First-principles data

| compound | case | functional | remark | result |
|---|---|---|---|---|
| cubic GaAs | Cl interstitial (Cl_i), +1 charge state, 1 × 10²⁰ defects per cm³, excluding phonon scattering by free carriers | r2SCAN + T-matrix and Boltzmann transport | this method missed its lab check on dopants that give free carriers; the defect's scattering is probably a little low; rough, as an atom is too loosely held to be harmonic | average rate of phonon scattering by defects at 0.5 THz 0.032 ns⁻¹; average rate of phonon scattering by defects at 1 THz 2.9 ns⁻¹; average rate of phonon scattering by defects at 1.5 THz 15 ns⁻¹; average rate of phonon scattering by defects at 2 THz 63 ns⁻¹; average rate of phonon scattering by defects at 3 THz 62 ns⁻¹; average rate of phonon scattering by defects at 4 THz 30 ns⁻¹ |
| α-Ga2O3 | Mg dopant on a Ga site (Mg_Ga), +1 charge state, 1 × 10²⁰ defects per cm³, excluding phonon scattering by free carriers | PBEsol (partly with r2SCAN force constants) + T-matrix and Boltzmann transport | the same calculation in r2SCAN missed its lab check on dopants that give free carriers; the defect's scattering is probably a little low | average rate of phonon scattering by defects at 1.5 THz 2.6 ns⁻¹; average rate of phonon scattering by defects at 2 THz 8.2 ns⁻¹; average rate of phonon scattering by defects at 3 THz 52 ns⁻¹; average rate of phonon scattering by defects at 4 THz 84 ns⁻¹; average rate of phonon scattering by defects at 6 THz 96 ns⁻¹; average rate of phonon scattering by defects at 8 THz 140 ns⁻¹ |
| w-AlN | Pd dopant on an Al site (Pd_Al), -3 charge state, 1 × 10²⁰ defects per cm³, excluding phonon scattering by free carriers | HSE06 (partly with r2SCAN force constants) + T-matrix and Boltzmann transport | the same calculation in r2SCAN missed its lab check on dopants that give free carriers; the defect's scattering is probably a little low; from a small supercell, whose images affect the defect strongly; rough, as an atom is too loosely held to be harmonic | average rate of phonon scattering by defects at 2 THz 5.0 ns⁻¹; average rate of phonon scattering by defects at 3 THz 120 ns⁻¹; average rate of phonon scattering by defects at 4 THz 59 ns⁻¹; average rate of phonon scattering by defects at 6 THz 160 ns⁻¹; average rate of phonon scattering by defects at 8 THz 190 ns⁻¹; average rate of phonon scattering by defects at 12 THz 190 ns⁻¹ |
| bixbyite In2O3 | Ni interstitial (Ni_i), charge state +2, 2 unpaired electrons, free-carrier scattering neglected, defect concentration 1 × 10²⁰ cm⁻³ | PBEsol (partly with r2SCAN force constants) + T-matrix and Boltzmann transport | the same calculation in r2SCAN missed its lab check on dopants that give free carriers; the defect's scattering is probably a little low; leaves out scattering by the defect's spin or reorientation | average rate of phonon scattering by defects at 0.5 THz 0.056 ns⁻¹; average rate of phonon scattering by defects at 1 THz 1.0 ns⁻¹; average rate of phonon scattering by defects at 1.5 THz 6.6 ns⁻¹; average rate of phonon scattering by defects at 2 THz 32 ns⁻¹; average rate of phonon scattering by defects at 3 THz 110 ns⁻¹; average rate of phonon scattering by defects at 4 THz 100 ns⁻¹ |
| cubic GaSb | H interstitial (H_i), -1 charge state, 1 × 10²⁰ defects per cm³, excluding phonon scattering by free carriers | r2SCAN + T-matrix and Boltzmann transport | this method missed its lab check on dopants that give free carriers; the defect's scattering is probably a little low | average rate of phonon scattering by defects at 0.5 THz 0.098 ns⁻¹; average rate of phonon scattering by defects at 1 THz 2.9 ns⁻¹; average rate of phonon scattering by defects at 1.5 THz 48 ns⁻¹; average rate of phonon scattering by defects at 2 THz 51 ns⁻¹; average rate of phonon scattering by defects at 3 THz 37 ns⁻¹ |